Computed values

We ran rev-vdW-DF2 on the band of the Mo-H stretch of MoH bonded to two N and O (one mode per cell) at the reacting site after the step O-Mo(NMe2)3* → O-MoH(NMe2)2* + MeN=CH2 (earlier: Mo(NMe2)4 binds at O-H and loses NMe2 as HNMe2) on low-cristobalite SiO2(101) (single-silanol coverage: 4.9 nm⁻²) (1.6 nm² cell) (remark: such values missed their lab check in r2SCAN+rVV10; the product may have lower forms) and found that its harmonic frequency is 1767 cm^-1.
When the band of the bend of OH bonded to two Hf (mixed with the antisymmetric Hf-O stretch of O bonded to three Hf; the 4th highest in wavenumber of 4 such; one mode per cell) at the reacting site before the step O-H* + (O)2HfCl2* → (O)3HfCl* + HCl (earlier: HfCl4 binds at O-H and loses Cl as HCl, then the grafted group loses Cl as HCl to another O-H; one surface proton had also moved) on hydroxylated monoclinic HfO2(001), with 7.6 bridging OH per nm² (1.1 nm² cell) is calculated with rev-vdW-DF2 (remark: such values missed their lab check in r2SCAN+rVV10; less sure, as it couples to atoms that were held), the harmonic frequency is 666 cm^-1.
When the band of the Si-C stretch of CH3 bonded to Si (mixed with the wag of SiH2 bonded to C and Ge; one mode per cell) at the reacting site after the step SiH3CH3(g) → SiH2CH3* + H* (at two bonded surface atoms (bare Ge and bare Ge)) on otherwise H-terminated Si(110) (1.3 nm² cell) is calculated with rev-vdW-DF2 (remark: the product may have lower forms), the harmonic frequency is 686 cm^-1.